Simulation summary

BCl3(ads) → BCl2(ads) + Cl(ads) on the Ru(0001) surface by r²SCAN+rVV10//rev-vdW-DF2 (remark: the same calculation in rev-vdW-DF2 missed its lab check) => activation barrier relative to the adsorbed reactant 0.02 eV, TS energy vs. gas-phase reactant -2.01 eV